compound & case & functional & remark & result \\
\hline
amorphous In-Ga-Zn-O (In:Ga:Zn = 1:4:1) & O atom (of a hydroxyl; neighbours Ga at 1.91 Å (which has 4 O), Zn at 2.19 Å (4 O), In at 2.37 Å (6 O); H at 0.989 Å; 0.99 Å from the defect) at interstitial H (charge +1; as a hydroxyl; nearest metals Ga at 2.3 Å, Zn at 2.3 Å, Ga at 2.4 Å, Ga at 2.5 Å and In at 2.8 Å), 1 eV broadening, energies calibrated against the measured ZnO peak & r²SCAN with a full core hole & such values missed their lab check; a learned potential made the glass & onset of the O K-edge absorption (where the cross-section reaches 0.25 Mb) 533.95 eV; centroid of the O K-edge absorption (over 528 to 548 eV) 539.53 eV; peak energy of the O K-edge absorption (1st of 3 peaks) 536.2 eV; peak energy of the O K-edge absorption (2nd of 3 peaks) 537.6 eV; peak energy of the O K-edge absorption (3rd of 3 peaks) 539.3 eV \\
amorphous In-Ga-Zn-O (In:Ga:Zn = 3:1:1) & O atom (of a hydroxyl; neighbours In at 2.20 Å (which has 5 O), In at 2.22 Å (5 O), In at 2.40 Å (6 O); H at 1.003 Å; 1.0 Å from the defect) at interstitial H (charge +1; as a hydroxyl; nearest metals In at 2.6 Å, Ga at 2.7 Å, In at 2.7 Å, In at 2.8 Å and In at 2.8 Å), 1 eV broadening, energies calibrated against the measured ZnO peak & LAK with a full core hole on r²SCAN geometries & such values missed their lab check; a learned potential made the glass & onset of the O K-edge absorption (where the cross-section reaches 0.25 Mb) 532.69 eV; centroid of the O K-edge absorption (over 528 to 548 eV) 539.50 eV; peak energy of the O K-edge absorption (1st of 4 peaks) 534.2 eV; peak energy of the O K-edge absorption (2nd of 4 peaks) 536.2 eV; peak energy of the O K-edge absorption (3rd of 4 peaks) 539.6 eV; peak energy of the O K-edge absorption (4th of 4 peaks) 546.6 eV \\
amorphous In-Ga-Zn-O (In:Ga:Zn = 1:3:2) & O atom (neighbours Zn at 1.93 Å (which has 4 O), Zn at 1.98 Å (4 O), Zn at 1.99 Å (4 O), Zn at 2.00 Å (4 O)), no defects, quench #7, broadening = 1 eV, energy calibrated to expt. ZnO peak & r²SCAN with half a core hole & such values missed their lab check; a learned potential made the glass & onset of the O K-edge absorption (where the cross-section reaches 0.25 Mb) 532.29 eV; centroid of the O K-edge absorption (over 528 to 548 eV) 538.97 eV; peak energy of the O K-edge absorption (1st of 2 peaks) 535.2 eV; peak energy of the O K-edge absorption (2nd of 2 peaks) 538.0 eV \\
amorphous ternary oxide containing gallium and zinc in a mole ratio of 1 to 2 & O atom (neighbours Ga at 1.82 Å (which has 4 O), Zn at 1.92 Å (4 O), Zn at 1.93 Å (4 O); 2.99 Å from the defect) at an O vacancy (charge 0; the missing O was bonded to 4 Zn; nearest metals Zn at 1.5 Å, Zn at 1.5 Å, Zn at 1.8 Å, Ga at 2.9 Å and Zn at 3.0 Å), 1 eV broadening, energies calibrated against the measured ZnO peak & r²SCAN with half a core hole & such values missed their lab check; a learned potential made the glass & onset of the O K-edge absorption (where the cross-section reaches 0.25 Mb) 532.13 eV; centroid of the O K-edge absorption (over 528 to 548 eV) 538.99 eV; peak energy of the O K-edge absorption (1st of 2 peaks) 537.0 eV; peak energy of the O K-edge absorption (2nd of 2 peaks) 538.2 eV \\
amorphous In-Ga-Zn-O (In:Ga:Zn = 3:1:2) & O atom (neighbours In at 2.09 Å (which has 5 O), In at 2.10 Å (5 O), In at 2.15 Å (5 O)), no defects, quench #6, broadening = 1 eV, energy calibrated to expt. ZnO peak & LAK with a full core hole on r²SCAN geometries & such values missed their lab check; a learned potential made the glass & onset of the O K-edge absorption (where the cross-section reaches 0.25 Mb) 531.16 eV; centroid of the O K-edge absorption (over 528 to 548 eV) 538.05 eV; peak energy of the O K-edge absorption (1st of 5 peaks) 532.6 eV; peak energy of the O K-edge absorption (2nd of 5 peaks) 535.4 eV; peak energy of the O K-edge absorption (3rd of 5 peaks) 538.4 eV; peak energy of the O K-edge absorption (4th of 5 peaks) 542.2 eV \\
amorphous In-Ga-Zn oxide (In:Ga:Zn = 2:1:2) & O atom (neighbours In at 2.06 Å (which has 6 O), In at 2.08 Å (4 O), In at 2.16 Å (5 O)), defect-free, quenched sample 7, 1 eV broadening, energy scale calibrated to ZnO's measured peak & LAK with a full core hole on r²SCAN geometries & such values missed their lab check; a learned potential made the glass & onset of the O K-edge absorption (where the cross-section reaches 0.25 Mb) 531.26 eV; centroid of the O K-edge absorption (over 528 to 548 eV) 538.19 eV; peak energy of the O K-edge absorption (1st of 3 peaks) 532.7 eV; peak energy of the O K-edge absorption (2nd of 3 peaks) 535.8 eV; peak energy of the O K-edge absorption (3rd of 3 peaks) 539.7 eV \\
amorphous In-Ga-Zn oxide (In:Ga:Zn = 2:2:1) & O atom (neighbours Ga at 1.85 Å (which has 4 O), Ga at 1.87 Å (4 O), In at 2.05 Å (5 O)), defect-free, quenched sample 8, 1 eV broadening, energy scale calibrated to ZnO's measured peak & LAK with a full core hole on r²SCAN geometries & such values missed their lab check; a learned potential made the glass & onset of the O K-edge absorption (where the cross-section reaches 0.25 Mb) 532.15 eV; centroid of the O K-edge absorption (over 528 to 548 eV) 539.16 eV; peak energy of the O K-edge absorption (1st of 3 peaks) 533.9 eV; peak energy of the O K-edge absorption (2nd of 3 peaks) 537.4 eV; peak energy of the O K-edge absorption (3rd of 3 peaks) 547.0 eV \\
amorphous ternary oxide containing indium and gallium in a mole ratio of 2 to 1 & O atom (neighbours Ga at 1.94 Å (which has 4 O), In at 2.17 Å (5 O), In at 2.18 Å (6 O), In at 2.24 Å (6 O)), defect-free melt-quenched model 5, after rearrangement to a lower-energy configuration, 1 eV broadening, energies calibrated against the measured peak of ZnO & LAK with a full core hole on r²SCAN geometries & such values missed their lab check; a learned potential made the glass & onset of the O K-edge absorption (where the cross-section reaches 0.25 Mb) 532.23 eV; centroid of the O K-edge absorption (over 528 to 548 eV) 538.51 eV; peak energy of the O K-edge absorption (1st of 2 peaks) 533.7 eV; peak energy of the O K-edge absorption (2nd of 2 peaks) 539.7 eV \\
amorphous ternary oxide containing gallium and zinc in a mole ratio of 1 to 5 & O atom (neighbours Ga at 1.84 Å (which has 4 O), Zn at 1.94 Å (4 O), Zn at 2.08 Å (5 O), Zn at 2.32 Å (5 O)), no defects, quench #3, broadening = 1 eV, energy calibrated to expt. ZnO peak & LAK with a full core hole on r²SCAN geometries & such values missed their lab check; a learned potential made the glass & onset of the O K-edge absorption (where the cross-section reaches 0.25 Mb) 531.91 eV; centroid of the O K-edge absorption (over 528 to 548 eV) 538.37 eV; peak energy of the O K-edge absorption (1st of 2 peaks) 534.5 eV; peak energy of the O K-edge absorption (2nd of 2 peaks) 538.8 eV \\
amorphous ternary oxide containing gallium and zinc in a mole ratio of 1 to 1 & O atom (neighbours Ga at 1.80 Å (which has 4 O), Zn at 1.91 Å (4 O), Zn at 1.95 Å (5 O)), no defects, quench #6, broadening = 1 eV, energy calibrated to expt. ZnO peak & LAK with a full core hole on r²SCAN geometries & such values missed their lab check; a learned potential made the glass & onset of the O K-edge absorption (where the cross-section reaches 0.25 Mb) 532.01 eV; centroid of the O K-edge absorption (over 528 to 548 eV) 538.65 eV; peak energy of the O K-edge absorption (1st of 3 peaks) 535.0 eV; peak energy of the O K-edge absorption (2nd of 3 peaks) 541.0 eV; peak energy of the O K-edge absorption (3rd of 3 peaks) 545.9 eV \\
amorphous ternary oxide containing gallium and zinc in a mole ratio of 2 to 1 & O atom (neighbours Ga at 1.81 Å (which has 4 O), Ga at 1.84 Å (4 O), Zn at 2.04 Å (4 O)), no defects, quench #1, broadening = 1 eV, energy calibrated to expt. ZnO peak & r²SCAN with half a core hole & such values missed their lab check; a learned potential made the glass & onset of the O K-edge absorption (where the cross-section reaches 0.25 Mb) 532.81 eV; centroid of the O K-edge absorption (over 528 to 548 eV) 539.06 eV; peak energy of the O K-edge absorption (1st of 2 peaks) 535.8 eV; peak energy of the O K-edge absorption (2nd of 2 peaks) 543.3 eV \\
amorphous ternary oxide containing indium and gallium in a mole ratio of 1 to 5 & O atom (neighbours Ga at 1.88 Å (which has 5 O), Ga at 1.91 Å (5 O), In at 2.14 Å (4 O)), no defects, quench #7, broadening = 1 eV, energy calibrated to expt. ZnO peak & r²SCAN with a full core hole & such values missed their lab check; a learned potential made the glass & onset of the O K-edge absorption (where the cross-section reaches 0.25 Mb) 532.29 eV; centroid of the O K-edge absorption (over 528 to 548 eV) 538.64 eV; peak energy of the O K-edge absorption (1st of 2 peaks) 535.3 eV; peak energy of the O K-edge absorption (2nd of 2 peaks) 545.5 eV \\
amorphous ternary oxide containing indium and gallium in a mole ratio of 1 to 1 & O atom (neighbours In at 2.09 Å (which has 5 O), In at 2.13 Å (6 O), Ga at 2.19 Å (5 O), In at 2.23 Å (6 O)), defect-free melt-quenched model 2, after rearrangement to a lower-energy configuration, 1 eV broadening, energies calibrated against the measured peak of ZnO & r²SCAN with half a core hole & such values missed their lab check; a learned potential made the glass & onset of the O K-edge absorption (where the cross-section reaches 0.25 Mb) 531.22 eV; centroid of the O K-edge absorption (over 528 to 548 eV) 538.60 eV; peak energy of the O K-edge absorption (1st of 2 peaks) 532.9 eV; peak energy of the O K-edge absorption (2nd of 2 peaks) 539.6 eV \\
amorphous In-Zn oxide (In:Zn = 5:1) & O atom (neighbours Zn at 2.01 Å (which has 4 O), In at 2.09 Å (6 O), In at 2.13 Å (6 O), In at 2.35 Å (6 O)), defect-free, quenched sample 1, 1 eV broadening, energy scale calibrated to ZnO's measured peak & r²SCAN with a full core hole & such values missed their lab check; a learned potential made the glass & onset of the O K-edge absorption (where the cross-section reaches 0.25 Mb) 531.91 eV; centroid of the O K-edge absorption (over 528 to 548 eV) 538.11 eV; peak energy of the O K-edge absorption (1st of 2 peaks) 533.4 eV; peak energy of the O K-edge absorption (2nd of 2 peaks) 538.3 eV \\
amorphous In-Ga-Zn-O (In:Ga:Zn = 3:2:1) & O atom (neighbours Ga at 1.87 Å (which has 4 O), In at 2.08 Å (5 O), Zn at 2.08 Å (5 O), In at 2.20 Å (6 O)), no defects, quench #8, broadening = 1 eV, energy calibrated to expt. ZnO peak & r²SCAN with a full core hole & such values missed their lab check; a learned potential made the glass & onset of the O K-edge absorption (where the cross-section reaches 0.25 Mb) 532.63 eV; centroid of the O K-edge absorption (over 528 to 548 eV) 538.60 eV; peak energy of the O K-edge absorption (1st of 2 peaks) 536.0 eV; peak energy of the O K-edge absorption (2nd of 2 peaks) 543.2 eV \\
amorphous In-Ga-Zn-O (In:Ga:Zn = 2:1:1) & mean spectrum of 8 random O atoms, no defects, quench #8, broadening = 1 eV, energy calibrated to expt. ZnO peak & LAK with a full core hole on r²SCAN geometries & such values missed their lab check; a learned potential made the glass & onset of the O K-edge absorption (where the cross-section reaches 0.25 Mb) 532.18 eV; centroid of the O K-edge absorption (over 528 to 548 eV) 538.46 eV; peak energy of the O K-edge absorption (the only peak) 534.0 eV \\